Calculated properties

Within HSE, near-interface Ga_Al in an a-Al₂O₃/a-In₃GaZn₂O₈ stack (interface 2, depth 4.4 Å into a-Al₂O₃, 5 oxygen neighbors) (remark: one site in one model; shallow levels aren't counted) is found to have a stable defect charge from VBM to CBM of amorphous In₃GaZn₂O₈ of 0.00 e.